First-principles data

compound, space group, functional, result
PaPt5, No. 216, r2SCAN, imaginary part of the interband dielectric function at 3 eV 18; imaginary part of the interband dielectric function at 5 eV 11
PdAu3Al, C2/m, r2SCAN, imaginary part of the interband dielectric function at 0.5 eV 135; imaginary part of the interband dielectric function at 0.75 eV 77; imaginary part of the interband dielectric function at 1 eV 40; imaginary part of the interband dielectric function at 1.25 eV 25; imaginary part of the interband dielectric function at 1.5 eV 16; imaginary part of the interband dielectric function at 2 eV 11
Th4PdPt3, No. 25, r2SCAN, imaginary part of the interband dielectric function at 3 eV 9.8; imaginary part of the interband dielectric function at 5 eV 10
GaW4S8, No. 216, r2SCAN, imaginary part of the interband dielectric function at 0.5 eV 3.2; imaginary part of the interband dielectric function at 0.75 eV 0.28; imaginary part of the interband dielectric function at 1 eV 0.04; imaginary part of the interband dielectric function at 1.25 eV 3.2; imaginary part of the interband dielectric function at 1.5 eV 0.67; imaginary part of the interband dielectric function at 2 eV 1.7
LaCo3Ga2, No. 191, r2SCAN, imaginary part of the interband dielectric function at 3 eV 14; imaginary part of the interband dielectric function at 5 eV 7.6
YMg8Zn4, No. 139, r2SCAN, imaginary part of the interband dielectric function at 0.5 eV 107; imaginary part of the interband dielectric function at 0.75 eV 66; imaginary part of the interband dielectric function at 1 eV 51; imaginary part of the interband dielectric function at 1.25 eV 55; imaginary part of the interband dielectric function at 1.5 eV 43; imaginary part of the interband dielectric function at 2 eV 27
La2RhBi4, No. 115, r²SCAN+rVV10, imaginary part of the interband dielectric function at 0.5 eV 104; imaginary part of the interband dielectric function at 0.75 eV 68; imaginary part of the interband dielectric function at 1 eV 36; imaginary part of the interband dielectric function at 1.25 eV 19; imaginary part of the interband dielectric function at 1.5 eV 13; imaginary part of the interband dielectric function at 2 eV 7.2
Cu2SnSeS2, No. 36, r2SCAN, imaginary part of the interband dielectric function at 0.5 eV 4.4; imaginary part of the interband dielectric function at 0.75 eV 4.6; imaginary part of the interband dielectric function at 1 eV 6.5; imaginary part of the interband dielectric function at 1.25 eV 6.5; imaginary part of the interband dielectric function at 1.5 eV 6.6; imaginary part of the interband dielectric function at 2 eV 8.5
Pd6Cu5Te, No. 71, r2SCAN, imaginary part of the interband dielectric function at 3 eV 10; imaginary part of the interband dielectric function at 5 eV 6.0
YCoBC, No. 129, r2SCAN, imaginary part of the interband dielectric function at 3 eV 9.6; imaginary part of the interband dielectric function at 5 eV 5.4
ScHfNi2, No. 225, r2SCAN, imaginary part of the interband dielectric function at 3 eV 12; imaginary part of the interband dielectric function at 5 eV 13
CaPd2Pt3, No. 191, r2SCAN, imaginary part of the interband dielectric function at 3 eV 11; imaginary part of the interband dielectric function at 5 eV 4.9
Ca2Cu4AlSi3, No. 115, r2SCAN, imaginary part of the interband dielectric function at 3 eV 11; imaginary part of the interband dielectric function at 5 eV 7.3
Zr2Pd3, No. 139, r2SCAN, imaginary part of the interband dielectric function at 0.5 eV 45; imaginary part of the interband dielectric function at 0.75 eV 44; imaginary part of the interband dielectric function at 1 eV 30; imaginary part of the interband dielectric function at 1.25 eV 20; imaginary part of the interband dielectric function at 1.5 eV 12; imaginary part of the interband dielectric function at 2 eV 9.1
TiVRu2, No. 123, r2SCAN, imaginary part of the interband dielectric function at 3 eV 28; imaginary part of the interband dielectric function at 5 eV 15
Sc2NiIrAl4, No. 38, r2SCAN, imaginary part of the interband dielectric function at 0.5 eV 53; imaginary part of the interband dielectric function at 0.75 eV 31; imaginary part of the interband dielectric function at 1 eV 30; imaginary part of the interband dielectric function at 1.25 eV 27; imaginary part of the interband dielectric function at 1.5 eV 26; imaginary part of the interband dielectric function at 2 eV 17